Simulation summary

At the r2SCAN's bands fitted to HSE06's (with spin-orbit coupling) level, monoclinic Mg2HgZnSb4 in P21 (temperature: 600, bands: hse06, carriers: electrons, doping: 19) shows an energy gap Eg of the band structure used, at the HSE06+SOC level of 0.39 eV. At the r2SCAN+U level, orthorhombic KFePtO4 in Pmc21 shows a site magnetic moment (max.) of 3.97 μ_B, a μ0M of 0.00 T and an energy change from FM to the most stable non-FM ordering of -11 meV per magnetic atom. At the DFT-r2SCAN level, tetragonal Mg4Pt3H4(1 0 1) surface in I4/mmm shows a surface energy per unit area of 0.87 J/m². According to DFT-r2SCAN, rhombohedral CuSc2InS4 in R3m has a rigidity modulus of 32 GPa and a Young's modulus (Y) of 82 GPa.